Calculated properties

HSE06 run on Re2S2TeSe (Imm2) finished: ReSTe–ReSSe mixing energy (F-43m endmembers as reference) = 13.25 meV per atom